Calculated properties

| Compound | Case | Theory | Remark | Result |
|---|---|---|---|---|
| CH3CH2OH adsorbed on Rh(111) precovered with 1.9 (MeCp) per nm² | 1.57 nm² cell | RPBE//rev-vdW-DF2 | the same calculation in rev-vdW-DF2 missed its lab check on clean surfaces; the clean surface's cell may differ in width; it binds differently on the clean surface | change in adsorption energy from the clean surface (positive if weaker) 0.25 eV |
| product complex for the gas-phase ligand-exchange reaction RuHF₄ + SiH₄ → RuH₂F₃ + SiH₃F | quartet | ωB97X-D3(BJ) (ωB97X-V for some structures) | - | entropy at 298 K and 1 bar relative to the separated reactants -125.6 J/(mol K) |
| amorphous Zn₂SiO₄ with one added Ag atom | charge +2, Fermi level at mid-gap, mean over cells' lowest sites | PBEsol on r2SCAN geometries | not checked against measurements; a learned potential made the glass | solution energy (against bulk Ag) 1.82 eV; solution energy (against a free Ag atom) -1.27 eV |
| a shorted capacitor of wurtzite ZnO (0001) between Ti-ended TiN(111) electrodes | 8 cation planes thick, rock-salt TiN strained to fit the film, single domain | LDA on r2SCAN+rVV10 geometries | the same calculation in HSE06 missed its lab check; an interface reacted; sensitive to the k-mesh; carriers spilled into the film in r2SCAN+rVV10, so barriers and fields reflect a pinned band edge, not the interface | electron barrier (interface that the polarization points away from) -1.25 eV; electron barrier (interface that the polarization points toward) -0.82 eV; hole barrier (interface that the polarization points away from) 2.00 eV; hole barrier (interface that the polarization points toward) 1.57 eV |
| AlN(0001) with a 3:4 ratio of adsorbed F to top-layer Al | N atom (bonded to 2 C, and to Al of the surface) of intact adsorbed pyridine, coverage 1.00 per nm² | r2SCAN on r2SCAN+rVV10 geometries | the slab has an unscreened polarization field; a bond of the surface opens | Bader charge of N (ground state) -1.51 e; Bader charge of N (with the core hole, counting its charge) -1.30 e; adsorbate's gain of Bader electrons with the core hole (which overstates the charge transfer) 0.15 |
| GaSb (F-43m) with O on 3.12% of the Sb sites (5.5×10²⁰ cm⁻³) | periodic array of neutral dopants, at the undoped r2SCAN+rVV10 lattice, site symmetry 3m | r2SCAN meta-GGA | not checked against measurements; another form is close in energy, and other methods may prefer it | mean nearest-neighbor distance of O 2.368 Å; shortest nearest-neighbor distance of O 2.008 Å; longest nearest-neighbor distance of O 3.448 Å; displacement of O from the lattice site 0.55 Å; mean nearest-neighbor distance of the replaced atom in the undoped host 2.643 Å; calculated change in the band gap from the dopants' lattice strain alone 0.101 eV |
| non-crystalline Ga-Zn oxide of metal composition Ga:Zn = 5:1 | Zn atom (bonded to 4 O; to 5 O without the defect; 2.23 Å from the defect) at an O vacancy holding one H (charge -1; as H on metal; the missing O was bonded to 2 Ga and 2 Zn; nearest metals Zn at 1.6 Å, Ga at 1.8 Å, Ga at 2.1 Å, Zn at 2.2 Å and Ga at 3.2 Å) | r2SCAN meta-GGA | not checked against measurements; a learned potential made the glass; metals trap two of the electrons; without the cell's charged background, about 0.2 eV higher per unit of positive charge; with the core hole its sign may differ | initial-state Zn 1s binding-energy shift (relative to its element's mean in the defect-free film) 0.13 eV; initial-state Zn 1s binding-energy shift (relative to the same atom without the defect) 0.17 eV |
| amorphous InGaZnO4 with 6.9 OH per nm² | band of the Al-O stretch of OH bonded to Al, Ga and In (mixed with the Ga-O stretch of O bonded to Al, Ga and In; 2 modes per cell) at the reacting site after the step O-H* + O-AlMe2* → (O)2AlMe* + CH4 (earlier: AlMe3 monomer binds at O-H and loses Me as CH4), 1.2 nm² cell | r2SCAN+rVV10 | not checked against measurements; one small patch, and a learned potential made the glass; noisy force constants; the product may have lower forms | infrared intensity (per cell, field normal to the surface) 10 km/mol |